Computed values

Task: estimate the r²SCAN on HSE06 geometries result for the point defect Ag_{Si} in 3C-CSi (3C polytype, charge -2, spin 1/2, about C3v symmetry, nucleus: Ag with 4 C at 2.15 to 2.16 Å, part of the defect, 2.16 Å from the atom with the most spin) (remark: transition-metal guests' couplings missed their lab check; the orbital term is left out, and may be large).
Answer: anisotropic ¹⁰⁷Ag hyperfine constant b (A_∥ = a + 2b) -21.5 MHz